First-principles data

| Crystal | Symmetry | Case | Theory | d(Fe–N) for the 3 closest N atoms [Å] | Stretching force constant between iron and each of its 3 nearest nitrogen atoms [eV/Å²] | d(Fe–In) for the 3 closest In atoms [Å] | Stretching force constant between iron and each of its 3 nearest indium atoms [eV/Å²] | Fe–In distance (4th to 6th nearest In atoms) [Å] | k_stretch(Fe–In) for the 4th–6th nearest In [eV/Å²] |
|---|---|---|---|---|---|---|---|---|---|
| wurtzite InN | P63mc | interstitial Fe, charge +2, 4 unpaired electrons | HSE06 | 1.98 | 6.8 | 2.61 | 6.1 | 2.80 | 3.4 |